Calculated properties

Crystal  Symmetry  Case  Functional  Remark  Result
Sr-doped polar orthorhombic HfO2 (Pca2₁) with Sr on 6.25% of cation sites and charge-compensating vacancies on 3.12% of O sites  -  (001) film, +2% biaxial strain, Hf30Sr2O62 SQS cell, single domain, axis 1 = long axis, axis 3 ∥ P (fluorite reference)  r2SCAN+rVV10  not checked against measurements  elastic modulus C11 248 GPa; elastic modulus C22 334 GPa; elastic modulus C33 332 GPa; elastic modulus C23 98 GPa; elastic modulus C13 71 GPa; elastic modulus C12 72 GPa
TaSi2 (tantalum disilicide)  P6222  Zn impurity, rich limits from the elemental reference phases or the onset of spontaneous vacancy formation, neglecting secondary compound phases  PBEsol on r2SCAN geometries  the same calculation in r2SCAN missed its lab check  activation energy for Si-vacancy-mediated diffusion at equilibrium under Ta-rich conditions, referenced to the most stable site 2.31 eV; Si-rich equilibrium activation enthalpy of diffusion via V_Si, with its most stable site as the zero of energy 3.18 eV
gas-phase dissociative ionization e⁻ + GeMeCl → GeMe + Cl⁺ + 2 e⁻  -  -  B2GP-PLYP-D3(BJ)//ωB97X-D3(BJ)  not checked against measurements  thermodynamic threshold energy at 0 K 17.02 eV
CNH on Si-terminated hexagonal MoSi2(10-11)  -  -  rev-vdW-DF2  -  minimum adsorbate–surface C–Si distance 1.84 Å; minimum adsorbate–surface C–Mo distance 2.23 Å; minimum adsorbate–surface N–Si distance 1.82 Å; minimum adsorbate–surface N–Mo distance 2.27 Å; d(C–N) in the adsorbate 1.40 Å; d(N–H) in the adsorbate 1.03 Å
aqueous cleavage of the Hf-O bond of Hf(OH)3-OTi(OH)3 (a cluster model of doped or mixed HfO2) by H3PO4  -  microsolvated by 3 extra waters, 1 mol/L etchant, metal binds the entering ligand first  ωB97M-V/C-PCM//B3LYP-D4  this method missed its lab check; the metal has fewer neighbors than in many solids, so may react far more easily than its film; the metal may hold too few waters; ωB97M-V's barriers on metals are below measured ones; forms with a further bridge, which can be much lower, were left out  free energy of activation ΔG_act (25 °C, max. rise from reactants or any prior minimum) 117.1 kJ mol⁻¹; per-bond log10 TST rate (rate in s⁻¹) for 1 M etchant at T = 25 °C -7.7
w-CoO(0001) with a bridging OH density of 5.7 × 10¹⁴ cm⁻² (Co native oxide model)  -  reaction O-H* + Hf(NEtMe)4 → O-Hf(NEtMe)3* + HNEtMe (Hf(NEtMe)4 = tetrakis(ethylmethylamido)hafnium), A = 1.40 nm² per cell  rev-vdW-DF2//r2SCAN+rVV10  r2SCAN+rVV10 missed its lab check on barriers; includes a rearrangement of the surface; this method nearly closes the oxide's gap  activation barrier from the adsorbed state 0.21 eV
gaseous RhMeF2  -  name: difluoro(methyl)rhodium  PBE0-D3(BJ)//ωB97X-D3(BJ)  not checked against measurements  vertical ionization energy 10.03 eV; adiabatic ionization energy (AIE) 9.83 eV; EA (vertical) 2.33 eV; electron affinity E(optimized neutral) − E(optimized anion) 2.57 eV; anion vertical electron detachment energy (VEDE) 2.84 eV
fluorine incorporated in place of oxygen in an amorphous oxide of In, Ga and Zn in the atomic ratio 2:3:1  -  q = +1, fluoride, d(F–In) = 2.11 Å, 2.24 Å  r2SCAN meta-GGA  a learned potential made the glass  highest local vibrational mode frequency of the defect (harmonic, frozen host) 404 cm^-1; QTAIM charge of that F atom -0.78 e
N(CH3)2* on γ-TiAl(110) with Al termination  -  -  RPBE//rev-vdW-DF2  the same calculation in rev-vdW-DF2 missed its lab check  E_f [CH4(g)/NH3(g)/H2(g) reference] 1.96 eV
gaseous AlHF2  -  -  PBE0-D3(BJ)  -  Al-F bond length (central atom to ligand) 1.639 Å; Al-H bond length (central atom to ligand) 1.557 Å; intrinsic atomic orbital charge of the central Al atom 1.47 e; Q_Bader(Al), central atom 2.44 e
amorphous In-Zn oxide (In:Zn = 1:1)  -  O atom (of a hydroxyl; neighbours In at 2.15 Å (which has 6 O), In at 2.18 Å (6 O), In at 2.54 Å (6 O); H at 0.993 Å; 0.99 Å from the defect) at interstitial H (charge +1; as a hydroxyl; nearest metals In at 2.6 Å, Zn at 2.6 Å, In at 2.7 Å, In at 2.9 Å and In at 3.0 Å)  r2SCAN with half a core hole  such values missed their lab check; a learned potential made the glass; includes a lasting rearrangement of the glass  O K-edge NEXAFS onset shift referenced to the same atom without the defect 1.99 eV; shift in the center of gravity of the O K-edge absorption relative to the same atom without the defect 2.10 eV
hydroxylated α-quartz SiO2(0001) with 9.7 geminal silanols per nm²  -  etch step (*O)2SiF2 + HF(g) → (*O)SiF3 + *OH (HF breaking the Si-O back bond, with a neighbouring group of the surface as the proton's relay), surface area of 1.44 nm² per cell  ωB97M-V//r2SCAN+rVV10 with a CCSD(T) cluster correction  r2SCAN+rVV10 missed its lab check on barriers; a higher saddle may lie on the way; the saddle covers only a later part of the step  activation energy from the adsorbed state 1.19 eV; transition-state energy vs. reactants at infinite separation 0.74 eV
anatase titanium(IV) oxide  -  H-vacancy pair (H(i)–v(O)), charge +1, atom: Ti with 5 O at 1.84 to 1.98 Å and 1 H at 2.03 Å, 2.0 Å from the defect  r2SCAN meta-GGA  the H fills the vacancy  Ti Bader charge q (ground state) 2.26 e; defect-induced change in the Bader charge on titanium -0.07 e
gas-phase reaction Sc(acac)3 → Sc(acac)2(CH3) + CH3C(O)CHCO  -  acac: acetylacetonate  transition-state theory on r2SCAN-D4//ωB97M-V with Lindemann falloff  the same calculation in ωB97M-V missed its lab check on main-group rates; the saddle lies below the separated products; a bond opens before this saddle, over an unknown barrier  log10 of the upper-bound rate coefficient in s⁻¹ (300 °C, 100 Pa N2 buffer gas) -13.1
amorphous In-Ga-Zn-O (In:Ga:Zn = 3:1:1)  -  O atom (bonded to 2 In, 1 Ga and 1 Zn; 2.49 Å from the defect) at an O vacancy holding two H (charge 0; as two H on metals; the missing O was bonded to 3 In and 1 Ga; nearest metals Ga at 1.8 Å, In at 2.3 Å, In at 2.7 Å, In at 2.7 Å and In at 3.4 Å)  r2SCAN meta-GGA  not checked against measurements; a learned potential made the glass; with the core hole its sign may differ  initial-state O 1s core-level shift (CLS) from the mean O binding energy in the defect-free film 0.21 eV; defect-induced initial-state shift in the O 1s binding energy of the same atom 0.03 eV
amorphous Si3N4 with 4.3 NH2 and 4.3 NH per nm²  -  methanethiol adsorbed, 1.16 nm² cell  transition-state theory on rev-vdW-DF2//r2SCAN+rVV10  not checked against measurements; one patch of a glass that a learned potential made; the slab has a lower form  activation energy for molecular desorption from the Arrhenius equation at 250 °C 0.48 eV; log10(k_des/s⁻¹) for molecular desorption at 150 °C 10.3; log10(k_des/s⁻¹) for molecular desorption at 250 °C 11.4; log10(k_des/s⁻¹) for molecular desorption at 350 °C 12.1; log10(k_des/s⁻¹) for molecular desorption at 450 °C 12.6